Relaxed structures from a DFT study of interstitial Ni in GaAlSb2 (P-4m2)

They can include metastable forms and reference structures, such as a clean host or a free molecule. Learned potentials proposed many of the starting structures, and made any amorphous part.

A periodic cell (Al24Ga24NiSb48), relaxed in r2SCAN+rVV10:
97
Lattice="8.6766 0 -12.2576 4.3383 13.0149 -6.1288 8.6766 4.3383 12.2576" pbc="T T T"
Al 10.853 10.838 -15.325
Sb 10.862 8.679 -13.771
Sb 10.836 13.016 -13.796
Sb 15.231 13.016 -13.73
Ga 8.675 4.341 -12.254
Ga 13.039 8.681 -12.257
Ga 12.988 13.008 -12.273
Ga 8.694 8.676 -12.247
Ga 8.683 13.017 -12.249
Sb 8.674 2.177 -10.734
Sb 8.69 6.505 -10.726
Sb 13.024 6.507 -10.734
Sb 8.691 10.848 -10.728
Sb 13.022 10.85 -10.73
Sb 17.368 15.196 -10.713
Al 10.858 2.139 -9.218
Al 6.509 2.179 -9.192
Al 6.518 6.504 -9.19
Al 10.86 6.489 -9.186
Al 6.516 10.855 -9.196
Al 10.854 10.857 -9.179
Al 15.192 10.851 -9.19
Al 15.186 15.181 -9.189
Sb 10.857 4.303 -7.665
Sb 6.493 8.682 -7.663
Sb 10.855 8.673 -7.66
Sb 15.185 8.679 -7.652
Sb 6.51 13.018 -7.652
Sb 6.522 4.341 -7.642
Sb 10.829 13.015 -7.613
Sb 15.18 13.015 -7.645
Ga 8.662 8.656 -6.165
Ga 4.353 4.336 -6.118
Ga 8.698 4.331 -6.127
Ga 13.018 4.332 -6.132
Ga 4.334 8.671 -6.123
Ga 13.018 8.673 -6.125
Ga 8.657 13.015 -6.096
Ga 13.016 13.015 -6.112
Ga 17.354 13.014 -6.129
Sb 4.354 2.168 -4.595
Sb 8.681 2.157 -4.607
Sb 4.353 6.505 -4.597
Sb 8.684 6.507 -4.609
Sb 13.022 6.502 -4.607
Sb 4.341 10.841 -4.61
Sb 8.742 10.787 -4.575
Sb 13.044 10.842 -4.6
Sb 17.367 10.848 -4.605
Sb 13.042 15.187 -4.594
Sb 17.363 15.181 -4.606
Ni 7.564 13.01 -3.884
Al 2.177 2.168 -3.067
Al 2.182 6.517 -3.063
Al 6.523 6.527 -3.058
Al 10.853 6.508 -3.067
Al 15.188 6.508 -3.06
Al 6.524 10.876 -3.091
Al 15.206 10.85 -3.055
Al 15.205 15.187 -3.051
Al 6.518 2.16 -3.048
Al 10.897 10.837 -3.035
Al 10.894 15.194 -3.031
Sb 2.16 4.34 -1.532
Sb 6.518 4.345 -1.53
Sb 10.842 4.34 -1.523
Sb 15.191 4.345 -1.511
Sb 6.522 8.71 -1.535
Sb 10.862 8.665 -1.511
Sb 15.186 8.678 -1.519
Sb 10.861 13.015 -1.514
Sb 15.201 13.018 -1.509
Ga 0.009 0.003 0.01
Ga 8.678 4.34 0.009
Ga 13.015 4.337 0.001
Ga 4.329 4.36 -0.034
Ga 8.684 8.681 -0.004
Ga 13.023 8.672 0.012
Ga 8.721 13.019 0.042
Ga 13.027 13.014 0.008
Sb 8.683 6.513 1.525
Sb 13.017 6.504 1.529
Sb 8.695 10.837 1.539
Sb 13.026 10.843 1.529
Sb 13.023 15.184 1.529
Sb 4.4 2.229 1.558
Al 6.515 6.508 3.065
Al 10.849 6.51 3.071
Al 10.861 10.839 3.077
Al 10.859 15.192 3.08
Sb 10.852 4.343 4.616
Sb 6.522 4.351 4.622
Sb 10.859 8.674 4.62
Sb 10.847 13.015 4.609
Ga 8.685 4.343 6.143
Ga 8.681 8.678 6.13
Sb 8.682 6.512 7.658

A periodic cell (Al24Ga24NiSb48, charge +1, atomic moments summing to 0.7 μB), relaxed in r2SCAN+rVV10:
97
Lattice="8.6766 0 -12.2576 4.3383 13.0149 -6.1288 8.6766 4.3383 12.2576" pbc="T T T"
Ni 14.04 13.008 -16.052
Sb 10.822 8.663 -13.757
Sb 10.823 13.015 -13.768
Sb 15.136 12.986 -13.71
Ga 8.713 4.395 -12.311
Ga 12.998 8.681 -12.253
Ga 12.954 13.008 -12.204
Sb 8.595 2.221 -10.731
Sb 8.67 6.504 -10.719
Sb 13.008 6.51 -10.732
Sb 8.666 10.848 -10.726
Sb 12.995 10.829 -10.709
Sb 17.344 15.196 -10.731
Al 10.839 2.139 -9.238
Al 10.844 6.482 -9.188
Al 10.829 10.827 -9.175
Al 15.177 10.848 -9.188
Al 15.179 15.178 -9.183
Sb 10.827 4.289 -7.662
Sb 6.536 8.676 -7.67
Sb 6.524 13.017 -7.657
Sb 10.851 13.01 -7.655
Sb 6.487 4.346 -7.634
Sb 10.849 8.65 -7.643
Sb 15.182 8.676 -7.649
Sb 15.184 13.011 -7.645
Ga 8.667 4.329 -6.128
Ga 13.001 4.336 -6.14
Ga 8.687 8.66 -6.123
Ga 13.02 8.668 -6.121
Ga 8.689 13.014 -6.131
Ga 13.016 13.012 -6.124
Ga 17.347 13.006 -6.115
Sb 4.332 2.173 -4.605
Sb 8.666 2.176 -4.587
Sb 4.333 6.519 -4.602
Sb 8.679 6.497 -4.604
Sb 13.017 6.494 -4.601
Sb 4.276 10.797 -4.576
Sb 8.697 10.837 -4.621
Sb 13.022 10.839 -4.606
Sb 17.344 10.838 -4.597
Sb 13.007 15.187 -4.609
Sb 17.329 15.176 -4.598
Al 6.496 2.173 -3.055
Al 6.507 6.515 -3.071
Al 10.848 6.505 -3.062
Al 10.856 10.832 -3.071
Al 15.181 10.839 -3.053
Al 6.539 10.859 -3.085
Al 19.515 10.856 -3.068
Al 15.163 15.184 -3.054
Al 15.184 6.487 -3.047
Al 19.466 15.176 -3.024
Sb 10.866 13.016 -1.553
Sb 2.203 4.334 -1.543
Sb 6.515 4.348 -1.525
Sb 10.851 4.337 -1.523
Sb 15.183 4.318 -1.484
Sb 6.48 8.69 -1.533
Sb 10.841 8.674 -1.523
Sb 15.175 8.66 -1.511
Sb 15.172 13.011 -1.516
Ga 0.029 0.029 -0.007
Ga 8.682 4.341 0
Ga 13.003 4.337 0.024
Ga 4.355 4.351 0.001
Ga 8.661 8.688 -0.017
Ga 13.004 8.675 0.012
Ga 8.736 13.04 -0.007
Ga 13.01 13.01 0.008
Ga 17.331 13.015 0.016
Sb 4.339 2.171 1.509
Sb 8.654 6.516 1.512
Sb 12.98 6.509 1.534
Sb 12.996 10.844 1.529
Sb 8.653 10.856 1.504
Sb 13.001 15.18 1.523
Al 6.504 2.185 3.058
Al 6.498 6.512 3.066
Al 10.811 6.512 3.068
Al 15.124 6.514 3.097
Al 10.823 10.848 3.061
Al 15.167 10.833 3.063
Al 10.841 15.183 3.072
Al 15.171 15.187 3.058
Sb 6.498 4.343 4.606
Sb 10.824 4.342 4.61
Sb 10.828 8.68 4.606
Sb 10.831 13.015 4.608
Ga 8.662 4.337 6.136
Ga 12.99 4.34 6.135
Ga 8.667 8.673 6.135
Ga 12.993 8.683 6.134
Ga 13.039 12.985 6.075
Sb 8.662 6.504 7.657
Al 10.838 6.501 9.179

A periodic cell (Al24Ga24NiSb48), relaxed in r2SCAN+rVV10:
97
Lattice="8.6766 0 -12.2576 4.3383 13.0149 -6.1288 8.6766 4.3383 12.2576" pbc="T T T"
Sb 10.824 8.676 -13.785
Sb 10.851 13.018 -13.776
Sb 15.193 13.011 -13.788
Ga 8.676 4.329 -12.254
Ga 12.992 8.635 -12.275
Ga 13.023 13.007 -12.252
Ga 8.685 13.012 -12.249
Sb 13.034 10.815 -10.756
Sb 8.685 2.171 -10.724
Sb 8.659 6.508 -10.746
Sb 8.681 10.85 -10.722
Sb 17.362 15.187 -10.728
Sb 13.029 6.512 -10.638
Al 6.513 2.17 -9.188
Al 10.869 2.176 -9.204
Al 6.505 6.507 -9.185
Al 10.803 6.502 -9.19
Al 6.512 10.842 -9.182
Al 10.864 10.832 -9.201
Al 15.192 10.828 -9.196
Al 15.191 15.18 -9.189
Sb 10.853 13.009 -7.651
Sb 15.185 13.007 -7.659
Sb 6.514 4.339 -7.644
Sb 10.844 4.34 -7.644
Sb 6.517 8.676 -7.64
Sb 10.847 8.67 -7.646
Sb 15.193 8.677 -7.634
Sb 6.518 13.017 -7.646
Ga 8.677 4.345 -6.105
Ga 13.018 4.337 -6.122
Ga 4.34 8.669 -6.133
Ga 8.681 8.671 -6.106
Ga 13.018 8.672 -6.12
Ga 4.353 13.017 -6.122
Ga 8.686 13.023 -6.116
Ga 13.024 13.014 -6.126
Ga 17.352 13.01 -6.13
Sb 4.322 2.183 -4.613
Sb 8.674 2.168 -4.59
Sb 4.336 6.511 -4.608
Sb 8.661 6.513 -4.571
Sb 13.018 6.507 -4.595
Sb 4.314 10.839 -4.612
Sb 13.022 10.849 -4.602
Sb 8.67 10.85 -4.582
Sb 17.355 10.854 -4.599
Sb 13.037 15.183 -4.594
Sb 17.351 15.187 -4.611
Al 6.483 2.157 -3.076
Al 2.173 6.509 -3.065
Al 10.846 6.505 -3.057
Al 15.192 6.504 -3.057
Al 6.476 10.841 -3.076
Al 10.854 10.845 -3.059
Al 15.189 10.843 -3.059
Al 19.511 15.186 -3.06
Al 6.479 6.506 -3.048
Al 15.198 15.177 -3.048
Sb 2.153 4.341 -1.531
Sb 6.585 4.322 -1.516
Sb 10.869 4.337 -1.519
Sb 15.202 4.338 -1.515
Sb 6.572 8.692 -1.499
Sb 10.866 8.678 -1.517
Sb 15.189 8.676 -1.517
Sb 10.843 13.02 -1.525
Sb 15.179 13.01 -1.511
Ni 5.365 6.501 -0.783
Ga 8.728 4.339 0.027
Ga 13.033 4.339 0.001
Ga 4.326 4.376 -0.029
Ga 8.727 8.681 0.032
Ga 13.027 8.677 0.006
Ga 8.682 13.015 0.004
Ga 13.009 13.015 0.003
Ga 17.345 13.022 0.008
Sb 4.364 2.214 1.5
Sb 8.7 6.511 1.538
Sb 13.024 6.51 1.526
Sb 8.695 10.859 1.539
Sb 13.015 10.851 1.527
Sb 13.023 15.181 1.534
Al 6.52 2.178 3.062
Al 6.55 6.505 3.097
Al 10.863 6.502 3.077
Al 10.857 10.848 3.081
Al 10.854 15.185 3.07
Sb 6.518 4.334 4.622
Sb 10.853 4.336 4.62
Sb 10.845 8.674 4.612
Sb 10.846 13.023 4.612
Ga 8.683 4.33 6.141
Ga 8.683 8.682 6.141
Ga 13.016 8.685 6.124
Sb 8.677 6.509 7.651
Al 10.84 6.504 9.195

A periodic cell (Al24Ga24NiSb48), relaxed in r2SCAN+rVV10 with forces of up to 0.26 eV/Å left:
97
Lattice="8.6766 0 -12.2576 4.3383 13.0149 -6.1288 8.6766 4.3383 12.2576" pbc="T T T"
Al 10.854 10.845 -15.314
Sb 10.85 8.678 -13.773
Sb 10.855 13.015 -13.771
Sb 15.183 13.014 -13.772
Ga 13.029 8.675 -12.261
Ga 8.681 8.672 -12.25
Ga 13.016 13.027 -12.231
Sb 8.661 2.169 -10.743
Sb 8.684 6.51 -10.722
Sb 13.027 6.501 -10.745
Sb 13.017 10.843 -10.724
Sb 8.657 10.856 -10.742
Sb 17.356 15.186 -10.725
Al 6.505 2.167 -9.185
Al 10.815 2.155 -9.2
Al 6.513 6.505 -9.186
Al 10.86 6.489 -9.19
Al 10.824 10.813 -9.216
Al 15.195 10.842 -9.191
Al 15.186 15.18 -9.182
Sb 15.184 8.674 -7.653
Sb 6.484 13.013 -7.66
Sb 10.949 12.961 -7.654
Sb 6.515 4.339 -7.645
Sb 10.849 4.32 -7.648
Sb 6.517 8.675 -7.643
Sb 10.849 8.664 -7.645
Sb 15.217 13.01 -7.644
Ga 8.671 13.042 -6.17
Ga 8.68 4.333 -6.11
Ga 13.02 4.332 -6.123
Ga 4.352 8.676 -6.12
Ga 8.681 8.687 -6.111
Ga 13.021 8.669 -6.124
Ga 13.078 13.005 -6.099
Ga 17.378 13.016 -6.127
Ga 21.685 17.343 -6.124
Sb 4.334 2.173 -4.612
Sb 8.658 2.183 -4.564
Sb 4.319 6.498 -4.61
Sb 8.672 6.51 -4.583
Sb 13.02 6.505 -4.598
Sb 4.345 10.847 -4.596
Sb 13.041 10.835 -4.592
Sb 8.701 10.896 -4.625
Sb 17.354 10.851 -4.608
Sb 13.036 15.181 -4.591
Sb 17.365 15.184 -4.6
Al 2.176 2.165 -3.064
Al 6.48 6.485 -3.073
Al 10.851 6.506 -3.057
Al 15.188 6.502 -3.058
Al 19.514 10.846 -3.059
Al 6.528 10.851 -3.076
Al 10.861 10.854 -3.069
Al 15.201 15.178 -3.054
Al 6.475 2.145 -3.045
Al 15.2 10.835 -3.048
Al 10.884 15.186 -3.038
Sb 2.15 4.336 -1.525
Sb 6.544 4.339 -1.479
Sb 10.853 4.339 -1.515
Sb 15.181 4.337 -1.514
Sb 6.521 8.665 -1.536
Sb 10.843 8.684 -1.524
Sb 15.18 8.669 -1.511
Sb 10.854 13.012 -1.513
Sb 15.191 13.011 -1.514
Ni 5.366 2.063 -0.86
Ga 4.307 4.322 -0.003
Ga 8.712 4.338 0.037
Ga 13.018 4.336 0.008
Ga 8.681 8.673 0.004
Ga 13.01 8.678 0.004
Ga 17.345 8.681 0.009
Ga 8.681 13.016 0.004
Ga 13.021 13.008 0.005
Sb 8.693 6.518 1.543
Sb 13.015 6.512 1.526
Sb 8.686 10.849 1.524
Sb 13.022 10.847 1.53
Sb 13.015 15.182 1.521
Sb 4.36 2.193 1.593
Al 6.513 6.497 3.067
Al 10.858 6.508 3.081
Al 10.853 10.845 3.067
Al 10.853 15.181 3.072
Al 15.176 15.176 3.067
Sb 6.52 4.341 4.622
Sb 10.845 4.334 4.611
Sb 10.846 8.684 4.611
Sb 10.867 13.014 4.612
Ga 8.685 4.342 6.143
Ga 13.016 4.345 6.124
Ga 8.677 8.674 6.13
Ga 13.017 8.669 6.123
Sb 8.679 6.516 7.66

A periodic cell (Al12Ga12NiSb24), relaxed in r2SCAN+rVV10 with forces of up to 0.18 eV/Å left:
49
Lattice="-4.3383 -8.6766 -6.1288 4.3383 -8.6766 6.1288 -8.6766 4.3383 6.1288" pbc="T T T"
Al -6.474 -6.496 -3.057
Al -2.172 -10.815 -3.019
Sb -2.137 -12.995 -1.508
Sb -6.468 -8.662 -1.527
Sb -2.153 -8.643 -1.499
Sb -6.444 -4.324 -1.53
Sb -2.114 -4.316 -1.517
Ga -4.298 -12.996 0.02
Ga -8.632 -8.671 0.001
Ga -4.325 -8.657 0.032
Ga -8.621 -4.316 -0.03
Ga -4.284 -4.322 0.01
Ga -0.006 -12.995 0.057
Sb 0.037 -15.171 1.542
Sb -4.296 -10.83 1.538
Sb -8.704 -6.461 1.545
Sb -4.312 -6.487 1.539
Sb 0.03 -6.498 1.531
Sb -8.641 -2.161 1.522
Sb -4.316 -2.165 1.543
Sb 0.034 -2.141 1.521
Sb 0.036 -10.817 1.552
Ni -7.447 -8.67 2.12
Al -6.484 -10.776 3.047
Al -2.134 -10.82 3.083
Al -6.495 -6.523 3.058
Al -2.138 -6.484 3.07
Al 2.167 -6.495 3.11
Al -6.484 -2.169 3.089
Al -10.804 -2.149 3.077
Al -2.134 -2.145 3.061
Sb -6.475 -12.961 4.586
Sb 2.195 -8.665 4.634
Sb -2.122 -8.649 4.608
Sb -6.487 -4.353 4.606
Sb -2.11 -4.312 4.598
Sb -6.465 0.015 4.623
Sb -6.529 -8.653 4.663
Ga -8.629 -12.984 6.131
Ga -4.286 -8.66 6.125
Ga -8.648 -4.327 6.138
Ga -4.284 -4.34 6.097
Ga 0.03 -8.67 6.163
Ga -8.63 0.016 6.154
Sb -4.299 -6.489 7.654
Sb 0.027 -6.49 7.666
Sb -4.365 -2.2 7.68
Al -6.462 -6.483 9.209
Al -2.139 -6.48 9.213

A periodic cell (Al12Ga12NiSb24, charge +1, atomic moments summing to 0.8 μB), relaxed in r2SCAN+rVV10 with forces of up to 0.33 eV/Å left:
49
Lattice="-4.3383 -8.6766 -6.1288 4.3383 -8.6766 6.1288 -8.6766 4.3383 6.1288" pbc="T T T"
Al -2.171 -10.821 -3.058
Al -6.497 -6.52 -3.073
Al -2.194 -6.519 -3.038
Sb -2.172 -13.001 -1.551
Sb -2.133 -4.31 -1.558
Sb -6.516 -8.676 -1.503
Sb -2.2 -8.675 -1.477
Sb -6.561 -4.348 -1.541
Ga -4.34 -4.114 -0.155
Ga -0.036 -13 0.009
Ga -0.009 -4.35 0.036
Ga -0.029 -0.022 0.021
Ga -4.367 -8.632 0.055
Ga -8.691 -4.358 0.052
Sb -4.323 -6.284 1.412
Sb 0.004 -15.187 1.512
Sb 0.007 -10.829 1.514
Sb -0.026 -6.531 1.535
Sb -0.004 -2.178 1.539
Sb -4.351 -2.09 1.532
Sb -4.365 -10.868 1.563
Sb -8.658 -6.529 1.556
Sb -8.684 -2.21 1.579
Ni -4.527 -8.404 2.704
Al -2.24 -6.554 3.029
Al -6.432 -6.549 3.028
Al -6.534 -10.896 3.099
Al -2.169 -10.873 3.052
Al 2.158 -6.509 3.054
Al -6.508 -2.195 3.096
Al -2.168 -2.168 3.069
Sb -6.463 -8.707 4.637
Sb -2.245 -8.706 4.6
Sb 2.161 -8.664 4.598
Sb -6.491 -4.385 4.598
Sb -2.208 -4.361 4.57
Sb -6.52 -0.021 4.623
Sb -6.519 -13.045 4.651
Ga -0.016 -8.611 6.1
Ga -0.026 -4.358 6.05
Ga -8.665 -4.331 6.112
Ga -4.339 -4.337 6.138
Ga -4.353 0 6.143
Ga -4.342 -8.703 6.224
Sb -4.318 -6.491 7.662
Sb -0.01 -6.467 7.662
Sb -4.341 -2.166 7.657
Al -6.494 -6.482 9.176
Al -2.17 -6.521 9.226

A periodic cell (Al12Ga12NiSb24, charge +1, atomic moments summing to 0.8 μB), relaxed in r2SCAN+rVV10 with forces of up to 0.19 eV/Å left:
49
Lattice="-4.3383 -8.6766 -6.1288 4.3383 -8.6766 6.1288 -8.6766 4.3383 6.1288" pbc="T T T"
Al -6.476 -6.471 -3.1
Sb -2.157 -12.984 -1.568
Sb -6.48 -8.643 -1.568
Sb -2.153 -8.647 -1.581
Sb -2.128 -4.301 -1.574
Sb -6.493 -4.323 -1.548
Ga -4.319 -8.683 -0.051
Ga -4.3 -4.275 -0.069
Ga -4.321 -12.988 0
Ga -8.643 -8.675 -0.026
Ga -0.007 -8.678 -0.011
Ga -8.659 -4.308 -0.02
Sb -4.186 -6.478 1.406
Sb 0.03 -15.153 1.478
Sb -4.316 -10.817 1.506
Sb 0.015 -10.823 1.54
Sb -8.633 -6.488 1.506
Sb 0.057 -6.488 1.482
Sb -4.311 -2.156 1.504
Sb -8.655 -2.143 1.482
Sb 0.028 -2.149 1.481
Al -6.337 -6.525 2.862
Al -6.497 -10.83 3.023
Al -10.826 -6.479 3.03
Al -6.496 -2.177 3.02
Al -10.815 -2.122 3.022
Al -2.133 -2.146 3.039
Al -2.17 -10.821 3.07
Al -2.091 -6.496 3.05
Ni -8.121 -6.555 4.37
Sb -6.484 -12.988 4.581
Sb -2.147 -8.652 4.589
Sb 2.185 -8.651 4.588
Sb -6.457 -8.638 4.577
Sb -6.481 -4.379 4.579
Sb -2.131 -4.317 4.566
Sb -6.471 -0.005 4.575
Ga -8.656 -12.991 6.104
Ga 0.016 -8.664 6.117
Ga -8.674 -8.622 6.116
Ga -4.299 -8.626 6.135
Ga -4.291 -4.358 6.116
Ga -8.646 0.023 6.089
Sb 0.033 -6.491 7.623
Sb -4.313 -2.167 7.603
Sb -4.291 -6.484 7.656
Al -6.464 -6.464 9.175
Al -2.117 -6.489 9.187
Al -6.46 -2.162 9.164

A periodic cell (Al12Ga12NiSb24, charge +2), relaxed in HSE06 with forces of up to 0.12 eV/Å left:
49
Lattice="-4.3383 -8.6766 -6.1288 4.3383 -8.6766 6.1288 -8.6766 4.3383 6.1288" pbc="T T T"
Al -6.467 -6.519 -3.048
Sb -2.199 -8.707 -1.551
Sb -2.185 -4.314 -1.559
Sb -2.139 -12.997 -1.494
Sb -6.537 -8.7 -1.524
Sb -6.518 -4.335 -1.538
Ga -4.358 -8.704 -0.033
Ga -8.683 -4.353 -0.024
Ga -12.958 -4.35 0.012
Ga -4.343 -4.323 -0.043
Sb 0.01 -15.193 1.527
Sb -4.381 -10.894 1.518
Sb -0.035 -10.825 1.491
Sb -8.691 -6.524 1.504
Sb -4.363 -6.511 1.488
Sb -0.046 -6.506 1.469
Sb -8.698 -2.175 1.494
Sb -0.034 -2.198 1.503
Sb -4.358 -2.136 1.502
Al -6.558 -10.862 3.039
Al -2.197 -10.874 3.023
Al -10.877 -6.518 2.986
Al -6.522 -6.509 3.024
Al -2.201 -6.5 3.008
Al 2.073 -6.505 3.029
Al -10.843 -2.176 3.042
Al -6.537 -2.159 3.017
Al -2.194 -2.147 3.028
Sb -2.224 -8.678 4.536
Sb -2.247 -4.331 4.548
Sb -6.498 -13.024 4.577
Sb -6.514 -8.68 4.56
Sb 2.218 -8.703 4.625
Sb -6.531 -4.332 4.551
Sb -6.517 -0.007 4.564
Ni 1.035 -6.516 5.363
Ga -0.049 -8.687 6.019
Ga -0.069 -4.334 6.025
Ga -8.626 -8.688 6.135
Ga -4.365 -8.693 6.086
Ga -8.695 -4.34 6.063
Ga -4.395 -4.32 6.095
Ga -8.687 0.012 6.066
Ga -4.374 -0.01 6.11
Sb -4.365 -6.506 7.597
Sb 0.015 -6.514 7.704
Sb -4.41 -2.176 7.673
Al -6.54 -6.503 9.104
Al -2.231 -6.509 9.152

A periodic cell (Al12Ga12NiSb24, charge +2), relaxed in HSE06:
49
Lattice="-4.3383 -8.6766 -6.1288 4.3383 -8.6766 6.1288 -8.6766 4.3383 6.1288" pbc="T T T"
Al -6.485 -6.514 -3.06
Sb -2.198 -8.692 -1.555
Sb -2.189 -4.329 -1.56
Sb -2.144 -12.965 -1.534
Sb -6.534 -8.689 -1.533
Sb -6.521 -4.338 -1.542
Ga -4.358 -8.685 -0.034
Ga -12.981 -4.347 -0.006
Ga -8.684 -4.349 -0.026
Ga -4.35 -4.341 -0.039
Sb -0.009 -15.191 1.51
Sb -4.367 -10.846 1.529
Sb -0.042 -10.834 1.487
Sb -8.689 -6.517 1.504
Sb -4.356 -6.512 1.5
Sb -0.035 -6.51 1.475
Sb -8.701 -2.177 1.498
Sb -4.359 -2.184 1.523
Sb -0.037 -2.189 1.491
Al -6.544 -10.853 3.044
Al -2.188 -10.864 3.034
Al -10.88 -6.482 2.976
Al -6.521 -6.509 3.029
Al -2.189 -6.505 3.02
Al 2.119 -6.507 3
Al -10.857 -2.173 3.036
Al -6.542 -2.169 3.025
Al -2.186 -2.155 3.035
Sb -6.504 -13.022 4.573
Sb -6.518 -8.678 4.567
Sb -2.211 -8.683 4.552
Sb 2.203 -8.737 4.593
Sb -6.532 -4.338 4.562
Sb -2.224 -4.333 4.558
Sb -6.518 -0.007 4.565
Ni 1.042 -6.516 5.356
Ga -0.054 -8.757 6.067
Ga -8.648 -8.682 6.123
Ga -4.362 -8.695 6.09
Ga -8.697 -4.341 6.071
Ga -4.382 -4.327 6.09
Ga -0.062 -4.267 6.068
Ga -8.69 0.001 6.069
Ga -4.368 -0.002 6.103
Sb -4.373 -6.51 7.599
Sb -4.372 -2.173 7.647
Sb -0.009 -6.515 7.695
Al -6.549 -6.537 9.101
Al -2.251 -6.511 9.165

A periodic cell (Al12Ga12NiSb24, charge +1, net moment 1 μB), relaxed in HSE06:
49
Lattice="-4.3383 -8.6766 -6.1288 4.3383 -8.6766 6.1288 -8.6766 4.3383 6.1288" pbc="T T T"
Ni -3.31 -8.676 -3.772
Al -6.545 -6.499 -3.036
Sb -2.182 -13.022 -1.526
Sb -6.509 -8.679 -1.534
Sb -2.186 -8.672 -1.47
Sb -6.512 -4.326 -1.526
Sb -2.187 -4.33 -1.521
Ga -4.347 -13.012 0.012
Ga -4.384 -8.677 0.042
Ga -8.677 -4.339 0.002
Ga -4.352 -4.344 0.012
Sb -0.048 -15.107 1.527
Sb -4.339 -10.855 1.536
Sb 0.006 -10.854 1.525
Sb -8.665 -6.516 1.512
Sb -4.333 -6.503 1.532
Sb 0.004 -6.508 1.521
Sb -0.046 -2.257 1.522
Sb -8.663 -2.168 1.513
Sb -4.34 -2.173 1.517
Al -10.83 -6.561 3.036
Al -10.827 -2.109 3.039
Al -6.513 -10.857 3.062
Al -2.168 -10.841 3.065
Al -6.503 -6.51 3.058
Al -2.166 -6.509 3.066
Al -6.501 -2.17 3.054
Al -2.205 -2.179 3.09
Sb -6.499 -13.025 4.59
Sb -6.468 -8.68 4.572
Sb -2.155 -8.676 4.591
Sb 2.164 -8.676 4.607
Sb -6.478 -4.339 4.576
Sb -2.167 -4.35 4.602
Sb -6.473 0 4.571
Ga -8.642 -8.619 6.05
Ga -8.645 -0.067 6.045
Ga -4.317 -8.673 6.127
Ga -0.003 -8.676 6.139
Ga -8.596 -4.343 6.138
Ga -4.331 -4.347 6.137
Ga -4.333 -0.013 6.135
Sb -4.341 -6.513 7.65
Sb -0.005 -6.506 7.651
Sb -4.338 -2.178 7.651
Al -6.496 -6.507 9.194
Al -2.175 -6.505 9.181
Al -6.497 -2.172 9.19
Ga -4.331 -4.345 12.231

A periodic cell (Al12Ga12NiSb24), relaxed in HSE06:
49
Lattice="-4.3383 -8.6766 -6.1288 4.3383 -8.6766 6.1288 -8.6766 4.3383 6.1288" pbc="T T T"
Al -6.547 -6.492 -3.081
Sb -2.186 -12.984 -1.563
Sb -6.548 -8.676 -1.572
Sb -2.198 -4.375 -1.561
Sb -2.165 -8.681 -1.503
Sb -6.554 -4.339 -1.519
Ga -0.037 -13.007 -0.013
Ga -4.399 -8.68 -0.03
Ga 0.007 -8.682 0.018
Ga -8.727 -4.342 0.004
Ga -4.358 -4.345 -0.016
Ga -0.041 -4.35 -0.017
Sb -0.042 -15.178 1.503
Sb -0.018 -10.857 1.53
Sb -4.353 -10.848 1.499
Sb -8.637 -6.561 1.537
Sb -4.337 -6.516 1.505
Sb 0.002 -6.505 1.521
Sb -4.349 -2.174 1.506
Sb -0.023 -2.174 1.492
Sb -8.654 -2.125 1.541
Ni -9.825 -4.35 2.217
Al -6.523 -10.843 3.035
Al -10.86 -6.48 3.017
Al -2.173 -6.515 3.05
Al -10.873 -2.206 3.021
Al -2.182 -2.178 3.038
Al -2.197 -10.852 3.061
Al 2.149 -10.863 3.063
Al -6.481 -6.511 3.074
Al 2.164 -6.494 3.06
Al -6.493 -2.168 3.074
Sb -6.541 -13.008 4.572
Sb -6.542 -8.688 4.583
Sb -2.194 -8.681 4.585
Sb 2.139 -8.678 4.575
Sb -6.516 -4.34 4.595
Sb -2.188 -4.343 4.575
Sb -6.545 0.011 4.578
Ga -4.382 -8.669 6.09
Ga -0.024 -8.679 6.116
Ga 4.305 -8.672 6.111
Ga -4.348 -4.344 6.122
Ga -0.013 -4.337 6.098
Ga -4.385 -0.015 6.086
Sb -4.365 -6.517 7.641
Sb -0.03 -6.503 7.628
Sb -4.355 -2.168 7.633
Al -2.195 -6.5 9.169

A periodic cell (Al12Ga12NiSb24, charge -1, net moment 1 μB), relaxed in HSE06:
49
Lattice="-4.3383 -8.6766 -6.1288 4.3383 -8.6766 6.1288 -8.6766 4.3383 6.1288" pbc="T T T"
Al -2.246 -10.841 -3.122
Al -6.605 -6.488 -3.085
Al -2.258 -6.515 -3.121
Sb -2.198 -13.019 -1.588
Sb -6.565 -8.676 -1.573
Sb -2.184 -4.339 -1.584
Sb -2.206 -8.68 -1.521
Sb -6.502 -4.329 -1.544
Ga -8.7 -4.325 -0.077
Ga -0.07 -12.983 -0.034
Ga -4.41 -8.68 -0.023
Ga -0.032 -8.675 0.009
Ga -0.06 -4.381 -0.032
Ga -4.325 -4.333 -0.029
Ga -12.015 -4.337 0.735
Sb -0.104 -15.091 1.532
Sb -4.371 -10.856 1.486
Sb -0.014 -10.847 1.512
Sb -8.692 -6.545 1.489
Sb -4.369 -6.504 1.497
Sb -0.004 -6.51 1.523
Sb -0.093 -2.273 1.527
Sb -8.708 -2.116 1.497
Sb -4.385 -2.149 1.47
Ni -10.021 -4.336 2.089
Al -6.56 -10.83 2.993
Al -2.198 -10.842 3.033
Al -6.535 -6.505 3.045
Al -2.194 -6.521 3.034
Al -6.535 -2.172 3.03
Al -2.249 -2.188 3.046
Al 2.108 -10.748 3.131
Al 2.122 -6.619 3.14
Sb -6.501 -13.007 4.483
Sb -6.576 0.006 4.55
Sb -6.574 -8.686 4.558
Sb -2.181 -8.682 4.577
Sb -2.22 -4.356 4.58
Sb -6.551 -4.335 4.575
Sb 2.411 -8.689 4.753
Ga 0.087 -8.685 5.995
Ga -4.39 -8.648 6.054
Ga -4.382 -4.352 6.123
Ga -0.02 -4.352 6.087
Ga -4.416 -0.031 6.069
Sb -4.433 -6.524 7.641
Sb -0.062 -6.543 7.586
Sb -4.426 -2.17 7.635
Al -2.226 -6.515 9.119
